First-principles data

SnAuYS3 (Cmcm) by PET-MAD-S 1.6+D3(BJ) (machine-learned potential) => lowest optical phonon at the zone centre (negative if imaginary) -38.55 cm⁻¹
Al5Co4Ir (P4/mmm) by PBEsol => lowest optical phonon at the zone centre (negative if imaginary) 87.47 cm⁻¹
AlRh3La2 (R-3m) by PBEsol => lowest optical phonon at the zone centre (negative if imaginary) 84.94 cm⁻¹
Zn5SeTe4 (I-4) by PET-MAD-S 1.6 (machine-learned potential) => lowest optical phonon at the zone centre (negative if imaginary) 68.94 cm⁻¹
C18H18Br2N2O2 (P-1), pressurized to 1 GPa by PET-MAD-S 1.6+D3(BJ) (machine-learned potential) => lowest optical phonon at the zone centre (negative if imaginary) 36.38 cm⁻¹
BaMg2AgSi (I4mm) by PET-OMAD-S (machine-learned potential) => lowest optical phonon at the zone centre (negative if imaginary) 89.07 cm⁻¹
GaCuNi3Ca2Si (P3m1) by MACE-MPA-0 (machine-learned potential) => lowest optical phonon at the zone centre (negative if imaginary) 54.00 cm⁻¹
FeSCl7 (P1) by PET-OMat-S+D3(BJ) (machine-learned potential) => lowest optical phonon at the zone centre (negative if imaginary) 35.08 cm⁻¹
Cd3Be2Te5 (Imm2) by PET-OMat-S (machine-learned potential) => lowest optical phonon at the zone centre (negative if imaginary) 32.69 cm⁻¹
Al2InMn (I4/mmm) by LDA => lowest optical phonon at the zone centre (negative if imaginary) 110.1 cm⁻¹
VTa2HfC3 (R3m) by PET-OMat-S (machine-learned potential) => lowest optical phonon at the zone centre (negative if imaginary) 76.20 cm⁻¹
Mo4Cr3AlNb8 (Pm-3m) by MACE-MPA-0 (machine-learned potential) => lowest optical phonon at the zone centre (negative if imaginary) 119.4 cm⁻¹
LiScTi2O6 (R3) by SevenNet-l3i5 (machine-learned potential) => lowest optical phonon at the zone centre (negative if imaginary) 202.2 cm⁻¹
hafnium titanate (P-421m), (001)-plane biaxial strain: +1% by PBEsol (remark: doubtful) => lowest optical phonon at the zone centre (negative if imaginary) 32.18 cm⁻¹
LuGeNO2 (Imma) by SevenNet-l3i5+D3(BJ) (machine-learned potential) => lowest optical phonon at the zone centre (negative if imaginary) -100.2 cm⁻¹
AgMnSc2C (P4/mmm) by r2SCAN (remark: not the ground state; doubtful) => lowest optical phonon at the zone centre (negative if imaginary) 90.22 cm⁻¹
Ta2CrCN2 (I4/mmm) by PET-OMat-S (machine-learned potential) => lowest optical phonon at the zone centre (negative if imaginary) -244.3 cm⁻¹
Sn3Au4La (P4/mmm) by HSE06 => lowest optical phonon at the zone centre (negative if imaginary) -41.00 cm⁻¹
CO2 (P42/mnm), at 4 GPa by PBEsol+D3 => lowest optical phonon at the zone centre (negative if imaginary) 152.3 cm⁻¹
SrB6 (Pm-3m), -2.25% uniaxial strain along [110], other dimensions held by r2SCAN => lowest optical phonon at the zone centre (negative if imaginary) 168.3 cm⁻¹
wolframite-type iron vanadate by SevenNet-l3i5 (machine-learned potential) => lowest optical phonon at the zone centre (negative if imaginary) 123.9 cm⁻¹
Ni3Pt2CoFe2 (Pmmm) by MACE-MPA-0 (machine-learned potential) => lowest optical phonon at the zone centre (negative if imaginary) 97.47 cm⁻¹
PdPtCoRu (Pmmm) by PET-OMat-S (machine-learned potential) => lowest optical phonon at the zone centre (negative if imaginary) 113.1 cm⁻¹
InRuCaBaO6 (F-43m) by PBEsol (remark: not the ground state) => lowest optical phonon at the zone centre (negative if imaginary) -197.1 cm⁻¹
C5H4N2O2 (P21/m), pressurized to 3 GPa by PET-OMat-S+D3(BJ) (machine-learned potential) => lowest optical phonon at the zone centre (negative if imaginary) -43.18 cm⁻¹
K2UO4 (Cmmm) by PBEsol => lowest optical phonon at the zone centre (negative if imaginary) 66.21 cm⁻¹, mean electronic relative permittivity 2.963, long-wavelength refractive index (mean over directions) 1.721
Sn4HgS2Te3 (I4/mmm) by PBEsol => lowest optical phonon at the zone centre (negative if imaginary) -79.15 cm⁻¹
hcp cadmium (P63/mmc), pressurized to 4.5 GPa by PET-OMAD-S (machine-learned potential) => lowest optical phonon at the zone centre (negative if imaginary) 43.43 cm⁻¹
GaCdSiN3 (Cc) by MACE-MPA-0 (machine-learned potential) => lowest optical phonon at the zone centre (negative if imaginary) 106.3 cm⁻¹
Mo3AlC2 (P63/mmc) by HSE06 => lowest optical phonon at the zone centre (negative if imaginary) 44.42 cm⁻¹
V4Ta3Hf (Cmmm) by MACE-MPA-0 (machine-learned potential) => lowest optical phonon at the zone centre (negative if imaginary) 67.07 cm⁻¹
MoWCd2N4 (P-6m2) by SevenNet-0 (machine-learned potential) (remark: doubtful: it relaxed to a cell whose proportions differ from the given one's by over 8%) => lowest optical phonon at the zone centre (negative if imaginary) -44.57 cm⁻¹